DFT results

According to transition-state theory on rev-vdW-DF2//r2SCAN+rVV10, tricarbonyl(trimethylenemethane)ruthenium adsorbed on a full inhibitor layer of 3-hexyne (bound by hexyne + H* → C6H11*; 2.7 per nm²), less one molecule per cell, on a-TiO₂ (4.1 OH/nm²) (1.46 nm² of surface per supercell) (remark: not checked against measurements; one patch of a glass that a learned potential made; with estimated vibrations) has a log10 of the rate constant of molecular desorption in s⁻¹ (150 °C) of 12.0. According to r2SCAN on r2SCAN+rVV10 geometries, one CO molecule in hydrogenated amorphous silicon carbide (SiC:H) with 42% H (modelled as Si40C44H60) (at one cell's lowest site, centred 2.08 Å from the nearest atom of the undisturbed glass, closest contact C to H 2.01 Å) (remark: not checked against measurements; the glass is a bond-switching model; for the intact gas, which may also react with the glass) has a solution energy (from the free gas, negative if bound) of 0.55 eV. At the r2SCAN+rVV10 level, the etch step *RuO2Cl + *Cl → RuO2Cl2(g) (the Ru is an adatom, and takes Cl from the terrace) on Ru(0001) with 1.0 Cl per nm² on its terrace (1.01 nm² cell) (remark: not checked against measurements; a structure isn't fully relaxed; the initial surface has a lower form) shows a reaction energy (to the adsorbed product in its lowest form found) of 0.35 eV. At the ωB97X-D3(BJ) level, an intermediate of the gas-phase ligand exchange MoO2Br2 + BH3 → MoH(O)2Br + BH2Br (singlet, with both the old and the new bonds) shows a B-Br distance (bond that the reaction forms) of 2.10 Å and a B-Br Mayer bond order (bond that the reaction forms) of 0.79. According to HSE06-D3(BJ)//r2SCAN+rVV10 with a ωB97M-V cluster correction, the reaction MoF5* + H2 → MoHF4* + HF on amorphous Si₃N₄ (4.3 NH₂ and 4.3 NH per nm²) with MoF₆ chemisorbed at a surface N-H site as N-MoF₅* after loss of HF (1.16 nm² of surface per supercell) (remark: not checked against measurements; its edge-sharing tetrahedra may be unusually reactive; one patch of a glass that a learned potential made; the precursor's own reaction is doubtful; the saddle may be that of another motion; the slab has a lower form) has a transition-state energy (relative to the separated reactants) of 0.97 eV. According to r2SCAN+rVV10, Cu single atom + V_S(top) in free-standing 1T-TiS₂ monolayer (at the saddle point for penetration through the sheet) has a height above the sheet's mid-plane of 0.56 Å, a Bader charge of Cu of 0.18 e, a shortest Cu-Ti distance of 2.50 Å and a deformation energy of the sheet of 0.23 eV. At the HSE06 on r2SCAN geometries level, an O atom (bonded to 4 In; 3.13 Å from the defect) (the lower in coupling of 2 such) at an O vacancy holding two H (charge 0; as two H on metals; the missing O was bonded to 4 In; nearest metals In at 1.8 Å, In at 2.4 Å, In at 2.5 Å, In at 3.1 Å and In at 3.7 Å) in amorphous In2O3 (remark: such values missed their lab check; a learned potential made the glass) shows a quadrupole coupling C_Q of ¹⁷O of -2.34 MHz. At the LAK + Boltzmann transport with a constant mean free path level, Li₂ZnGe [P6₃/mmc] (at the r2SCAN equilibrium geometry) (remark: the same calculation in r2SCAN missed its lab check; so anisotropic that a polycrystal's value can lie far from the mean) shows an apparent carrier density from the size of the mean Hall coefficient at 295 K of 0.937 ×10²² cm⁻³ and a Hall mobility at 295 K per nm of mean free path of 1.27 cm²/(V s).